DFT results

With r2SCAN on r2SCAN+rVV10 geometries, we obtain for a Cl atom (in Cl2S, which has no bond to the surface; bonded to S; one of 2 alike) of reacted SOCl2 (split into Cl2S (with no bond to the surface) and O (on Si)) on Cl-covered Si(100)-p(2×1) with all dimers doubly occupied (one Cl per dimer Si) (adsorption density 0.85 nm⁻²) (remark: other products may be lower) a net Bader charge of the chlorine atom in the ground state of -0.23 e. Calculations on a Cl atom (bonded to W) of intact adsorbed WCl5 on bare Cu(111) (coverage 1.14 per nm²) with r2SCAN on r2SCAN+rVV10 geometries (remark: may be in another magnetic state) yield a net Bader charge of the chlorine atom in the ground state of -0.48 e. Calculations on a Cl atom (bonded to Al; accepting an H bond from O) of intact adsorbed AlMe2Cl on hydroxylated anatase TiO2(001) surface (4.7 terminal OH/nm²) (adsorption density 0.78 nm⁻²) with r2SCAN on r2SCAN+rVV10 geometries (remark: the real surface's full reconstruction is left out; at best metastable, as a reacted form is lower) yield a net Bader charge of the chlorine atom in the ground state of -0.81 e, a Q_Bader of Cl (final state, incl. core-hole charge) of 0.00 e and a change in adsorbate Bader electron population from the ground state to the core-hole state (overestimates electron transfer) of 0.10. With r2SCAN meta-GGA, we obtain for Cl incorporated on the O sublattice adjacent to La incorporated on the Zr sublattice in m-ZrO2 (charge 0, on the O site with 3 Zr at 2.05 to 2.16 Å, atom: Cl with 3 Zr at 2.46 to 3.00 Å, 10 O at 2.60 to 3.13 Å and 1 La at 2.80 Å, part of the defect) a net Bader charge on Cl in the ground state of -0.70 e.